Computed values

MgPt₃ in I4/mmm, neutral vacant Mg site (Va_Mg), 32-atom cell, Mg-rich by HSE06 (remark: doubtful: it includes the strain energy of another functional's geometry) => formation energy 3.59 eV
Ba₂IrAgC in P4/mmm, neutral vacant Ba site (Va_Ba), 30-atom cell, from the pure elements by SevenNet-l3i5 (machine-learned potential) (remark: doubtful) => formation energy 1.72 eV
La₂Pt₃NiIn₂ in P3m1, neutral antisite In on the Ni sublattice (In_Ni), 32-atom cell, from the pure elements by r2SCAN+rVV10 (remark: doubtful) => formation energy -0.15 eV
TaFeB4 in P6/mmm, neutral Fe-on-Ta antisite, 24-atom cell, from the pure elements by r²SCAN (remark: doubtful: it includes the strain energy of another functional's geometry) => formation energy 2.80 eV
Mg₂Ga in P31m, neutral vacant Mg site (Va_Mg) (13-fold site), 54-atom cell, Ga-rich by PET-OMat-S (machine-learned potential) => formation energy 0.60 eV
Zr₆CoSi₂ in P31m, neutral vacant Si site (Va_Si), 27-atom cell, from the pure elements by OFR2 (remark: doubtful: it includes the strain energy of another functional's geometry) => formation energy 3.59 eV
Sc₂Ni₃Sn₂ in R3m, neutral vacant Ni site (Va_Ni) (11-fold site), 28-atom cell, from the pure elements by AM05 (remark: doubtful: it includes the strain energy of another functional's geometry) => formation energy 0.87 eV
Ba₃Ti₂PbO₉ in P3̄m1, neutral Pb self-interstitial (Pbᵢ), 30-atom cell, from the pure elements by GGA-PBEsol => formation energy 5.90 eV